Calculated properties

gas-phase dissociative ionization e⁻ + GeH2(NCMe) → GeH2⁺ (as loosely held pieces) + MeCN + 2 e⁻, NCMe: acetonitrile by CCSD(T)//ωB97X-D3(BJ) (remark: not checked against measurements) -> thermodynamic threshold (T = 0 K) 9.52 eV
Cl⁻ + MoOF⁺ ion-pair channel of gas-phase MoOFCl under electron impact by PBE0-D3(BJ)//ωB97X-D3(BJ) (remark: not checked against measurements) -> thermodynamic threshold (T = 0 K) 9.33 eV
dissociative (e,2e) reaction of gas-phase OsBr2 leading to neutral OsBr and the Br⁺ ion by CCSD(T)//ωB97X-D3(BJ) (remark: not checked against measurements; includes a large, rough spin-orbit shift) -> thermodynamic threshold (T = 0 K) 15.23 eV
gas-phase ion-pair formation e⁻ + GaMe(O2CH) → GaMe⁺ + O2CH⁻ + e⁻ by r2SCAN-D4//ωB97X-D3(BJ) (remark: not checked against measurements) -> thermodynamic threshold (T = 0 K) 7.64 eV
electron-impact dissociative attachment of YCl3(AsH3) gas forming YCl2(AsH3) and Cl⁻ by r2SCAN-D4//ωB97X-D3(BJ) (remark: not checked against measurements) -> thermodynamic threshold (T = 0 K) 2.11 eV
gas-phase dissociative electron attachment e⁻ + SiEtF3 → SiF3 + C2H5⁻ by PBE0-D3(BJ)//ωB97X-D3(BJ) (remark: not checked against measurements) -> thermodynamic threshold (T = 0 K) 4.39 eV
dissociative attachment (e + BiF → Bi + F⁻, gas phase) by PBE0-D3(BJ)//ωB97X-D3(BJ) (remark: not checked against measurements) -> thermodynamic threshold (T = 0 K) 0.64 eV
gas-phase dissociative electron attachment e⁻ + InMe2(O2CH) → InMe(O2CH)⁻ + CH3 by CCSD(T)//ωB97X-D3(BJ) (remark: not checked against measurements) -> thermodynamic threshold (T = 0 K) 0.87 eV
gas-phase dissociative ionization e⁻ + InH2(OMe) → InH2⁺ + OCH3 + 2 e⁻ by r2SCAN-D4//ωB97X-D3(BJ) (remark: not checked against measurements) -> thermodynamic threshold (T = 0 K) 9.91 eV
gas-phase dissociative electron attachment e⁻ + TaMe5 → TaMe4 + CH3⁻ by PBE0-D3(BJ)//ωB97X-D3(BJ) (remark: not checked against measurements; a structure keeps a stray imaginary mode) -> thermodynamic threshold (T = 0 K) 2.39 eV
gas-phase dissociative electron attachment e⁻ + Mo(NtBu)(NMe2)2 → Mo(NMe2)2⁻ + NtBu by B2GP-PLYP-D3(BJ)//ωB97X-D3(BJ) (remark: not checked against measurements; the double hybrid and the other functionals disagree; a ground state's spin is unsure; spin-contaminated) -> thermodynamic threshold (T = 0 K) 4.78 eV
electron-impact dissociative attachment of LaCl2Br gas forming LaClBr and Cl⁻ by CCSD(T)//ωB97X-D3(BJ) (remark: not checked against measurements) -> thermodynamic threshold (T = 0 K) 1.77 eV
gas-phase electron-impact dissociative ionization e + Fe(CO)2(NO)2 → Fe(CO)2(NO)⁺ + NO + 2e by ωB97M-V//ωB97X-D3(BJ) (remark: not checked against measurements; spin-contaminated) -> thermodynamic threshold (T = 0 K) 8.66 eV
gas-phase ion-pair formation e⁻ + TeCl(OiPr) → TeCl⁻ + OiPr⁺ (rearranged) + e⁻ by PBE0-D3(BJ)//ωB97X-D3(BJ) (remark: not checked against measurements) -> thermodynamic threshold (T = 0 K) 5.58 eV
HfF2(OH)⁺ + OH⁻ channel in the electron-impact ion-pair dissociation of gas-phase HfF2(OH)2 by CCSD(T)//ωB97X-D3(BJ) (remark: not checked against measurements) -> thermodynamic threshold (T = 0 K) 11.44 eV
the gas-phase dissociative ionization e⁻ + MoO2Cl → MoO2 + Cl⁺ + 2 e⁻ by B2GP-PLYP-D3(BJ)//ωB97X-D3(BJ) (remark: not checked against measurements) -> thermodynamic threshold (T = 0 K) 17.51 eV
gas-phase dissociative ionization e⁻ + SiH3(hfac) → SiH3⁺ + hfac + 2 e⁻, hfac: hexafluoroacetylacetonato by B2GP-PLYP-D3(BJ)//ωB97X-D3(BJ) (remark: not checked against measurements) -> thermodynamic threshold (T = 0 K) 12.30 eV
IrO(OH)2⁺ formation from gas-phase IrO2(OH)2 (e⁻ + IrO2(OH)2 → IrO(OH)2⁺ + O + 2e⁻) by r2SCAN-D4//ωB97X-D3(BJ) (remark: not checked against measurements) -> thermodynamic threshold (T = 0 K) 12.83 eV
the gas-phase ion-pair formation e⁻ + TeHBr → TeH⁺ + Br⁻ + e⁻ by ωB97M-V//ωB97X-D3(BJ) (remark: not checked against measurements) -> thermodynamic threshold (T = 0 K) 7.77 eV
electron-impact dissociative attachment of NH2OH gas forming HONH and H⁻, parent molecule: hydroxylamine by PBE0-D3(BJ)//ωB97X-D3(BJ) (remark: not checked against measurements) -> thermodynamic threshold (T = 0 K) 2.82 eV
gas-phase dissociative electron attachment e⁻ + ZrCp(NH2)3 → Zr(NH2)3⁻ + Cp by ωB97M-V//ωB97X-D3(BJ) (remark: not checked against measurements) -> thermodynamic threshold (T = 0 K) 4.06 eV
gas-phase dissociative ionization e⁻ + B(SMe)3 → B(SMe)2⁺ + SMe + 2 e⁻ by ωB97M-V//ωB97X-D3(BJ) (remark: not checked against measurements) -> thermodynamic threshold (T = 0 K) 10.53 eV
dissociative electron attachment to gas-phase Ge(SiH3) giving SiH3⁻ and Ge by CCSD(T)//ωB97X-D3(BJ) (remark: not checked against measurements; an atom's spin-orbit lowering may be too small) -> thermodynamic threshold (T = 0 K) 0.93 eV
gas-phase dissociative electron attachment e⁻ + GaH2(NHMe) → GaH2⁻ + NHMe by CCSD(T)//ωB97X-D3(BJ) (remark: not checked against measurements) -> thermodynamic threshold (T = 0 K) 2.59 eV
dissociative electron capture by gaseous Ni(CO)2(N2) to form the Ni(CO)(N2)⁻ anion and neutral CO by r2SCAN-D4//ωB97X-D3(BJ) (remark: not checked against measurements; the double hybrid and the other functionals disagree) -> thermodynamic threshold (T = 0 K) 0.93 eV
gas-phase ion-pair formation e⁻ + Sb(vinyl)2 → Sb(vinyl)⁺ + C2H3⁻ + e⁻ by CCSD(T)//ωB97X-D3(BJ) (remark: not checked against measurements) -> thermodynamic threshold (T = 0 K) 9.86 eV
MgBr⁺ formation from gas-phase MgBr2 (e⁻ + MgBr2 → MgBr⁺ + Br + 2e⁻) by r2SCAN-D4//ωB97X-D3(BJ) (remark: not checked against measurements) -> thermodynamic threshold (T = 0 K) 11.78 eV
gas-phase dissociative electron attachment e⁻ + HfCp2F2 → HfCp2F + F⁻ by PBE0-D3(BJ)//ωB97X-D3(BJ) (remark: not checked against measurements) -> thermodynamic threshold (T = 0 K) 2.85 eV
gas-phase dissociative electron attachment e⁻ + GaH2Me → GaH2⁻ + CH3 by B2GP-PLYP-D3(BJ)//ωB97X-D3(BJ) (remark: not checked against measurements) -> thermodynamic threshold (T = 0 K) 2.11 eV
gas-phase dissociative ionization e⁻ + ScCl2(OiPr) → ScCl(OiPr) + Cl⁺ + 2 e⁻ by ωB97M-V//ωB97X-D3(BJ) (remark: not checked against measurements) -> thermodynamic threshold (T = 0 K) 18.23 eV
HfH⁺ formation from gas-phase HfH2 (e⁻ + HfH2 → HfH⁺ + H + 2e⁻) by B2GP-PLYP-D3(BJ)//ωB97X-D3(BJ) (remark: not checked against measurements) -> thermodynamic threshold (T = 0 K) 9.56 eV
gas-phase ion-pair formation e⁻ + BMeCl2 → BMeCl⁺ + Cl⁻ + e⁻ by ωB97M-V//ωB97X-D3(BJ) (remark: not checked against measurements) -> thermodynamic threshold (T = 0 K) 8.23 eV